Computed values

Task: estimate the DD-PBE0 result for F_O in a-InGaZnO₄ (O site with Ga–O = 1.83 Å and In–O = 2.11, 2.18, 2.27 Å before defect formation) (remark: a learned potential made the glass; not checked against measurements; one site in one model).
Answer: Fermi level, counted upwards from the conduction band minimum, at which the ion takes two electrons and parts into a neutral O vacancy and a distant ion (charge +1) 0.03 eV